We ran ωB97M-V/C-PCM//B3LYP-D4 on Si–Ge bond cleavage in Si(GeH3)(SiH3)(OH)-GeH3 (a cluster model of SiGe) by F⁻ in aqueous solution (3 additional explicit water molecules, 1 M etchant, associative mechanism) (remark: this method missed its lab check; the vibrations don't confirm a saddle) and found that its G(TS1) − G(separated reactants) for Si–F formation at 25 °C is 29.2 kJ mol⁻¹.
When the aqueous oxidation of the Si-H bond of SiH(SiH3)2-H (a cluster model of silicon) by H2O2 (4 further explicit waters, etchant at 1 mol/L, multistep oxidation) is calculated with ωB97M-V/SMD//B3LYP-D4 (remark: this method missed its lab check; in ωB97M-V/SMD it lies below a neighboring minimum, so is no barrier from that side), the ΔG_TS1 vs. isolated reactants (Si–O bond making plus 2 H transfers, T = 25 °C) is 96.1 kJ mol⁻¹.
When the aqueous WO2(OH)-OWO2OH + H2PO4⁻ reaction (W–O cleavage, WO3 cluster model) (plus 3 explicit H2O, etchant conc. 1 M, route beginning with attachment of the incoming group to the metal) is calculated with PBE0-D3(BJ)/SMD//B3LYP-D4 (remark: this method missed its lab check; includes the metal's uptake of water; the metal may hold too few waters; forms with a further bridge, which can be much lower, were left out), the G(TS1) − G(separated reactants) for W–O formation at 25 °C is -43.8 kJ mol⁻¹, the G_rel of the 1st intermediate (intact bond, new metal-bound group other than H2O, T = 25 °C, referenced to separated reactants) is -71.8 kJ mol⁻¹, the Gibbs energy at 25 °C of the second transition state, where the tungsten–oxygen bond forms, referenced to infinitely separated reactants is -42.7 kJ mol⁻¹, the Gibbs energy of the 2nd intermediate with respect to the infinitely separated reactants at 25 °C (bond retained, new group other than water coordinated to the metal) is -57.7 kJ mol⁻¹ and the Gibbs free energy of TS3 (W-O bond cleavage) relative to the separated reactants at 25 °C is -19.5 kJ mol⁻¹.
We ran ωB97M-V/SMD//B3LYP-D4 on the aqueous cleavage of the Si-Si bond of SiHF-Si on an edge of a ten-atom silicon cage capped with H, as on a (100) face (a cluster model of silicon), by HF with H3O⁺ (associative mechanism, 3 additional explicit waters, preformed etchant complex at 1 mol/L) (remark: this method missed its lab check; in ωB97M-V/SMD it lies below a neighboring minimum, so is no barrier from that side) and found that its ΔG at 25 °C from the separated reactants to the first transition state (Si–F bond formation with hydrogen transfer) is 42.4 kJ mol⁻¹.
When the aqueous cleavage of the Si-O bond of SiF3-OSiH3 (a cluster model of SiO2) by HF2⁻ (2 further explicit waters, etchant at 1 mol/L, associative path) is calculated with r²SCAN-D4/SMD//B3LYP-D4 (remark: this method missed its lab check; no saddle was found, so a constrained structure stands in for it), the G(TS1) − G(separated reactants) for Si–F formation at 25 °C is 23.7 kJ mol⁻¹.
We ran LC-ωPBE-D3(BJ)/SMD//B3LYP-D4 on the aqueous oxidation of the Si-H bond of SiH(NH2)2-H (a cluster model of hydrogen-rich nitride or polysilazane) by peracetic acid (stepwise oxidation mechanism, 3 additional explicit waters, etchant concentration 1 mol/L) (remark: this method missed its lab check; no saddle was found, so a constrained structure stands in for it; in ωB97M-V/SMD it lies below a neighboring minimum, so is no barrier from that side) and found that its G(TS1) − G(separated reactants) for Si–O formation at 25 °C is 26.3 kJ mol⁻¹.
When the aqueous cleavage of the Si-N bond of SiF3-NHSiH3 (a cluster model of silicon nitride) by HF2⁻ (4 further explicit waters, etchant at 1 mol/L, associative path) is calculated with ωB97M-V/SMD//B3LYP-D4 (remark: this method missed its lab check; in ωB97M-V/SMD it lies below a neighboring minimum, so is no barrier from that side), the ΔG at 25 °C from the separated reactants to the first transition state (Si–F bond formation with hydrogen transfer) is 23.1 kJ mol⁻¹, the relative free energy of the second transition structure (H transfer) at 25 °C, with the sum of the isolated reactants set to zero is -6.7 kJ mol⁻¹ and the TS3 free energy referenced to the free reactants (Si-O bond making, 25 °C) is -11.4 kJ mol⁻¹.
When Si–Si bond breaking by NH3 attack on Si(SiH3)2(OH)-SiH3 in water (cluster model for Si) (3 additional explicit water molecules, 1 M etchant, associative mechanism) is calculated with ωB97M-V/SMD//B3LYP-D4 (remark: this method missed its lab check; no saddle was found, so a constrained structure stands in for it), the G(TS1) − G(separated reactants) for Si–N formation at 25 °C is 57.1 kJ mol⁻¹ and the G(TS2) − G(separated reactants) for the Si–Si bond-breaking step at 25 °C is 117.1 kJ mol⁻¹.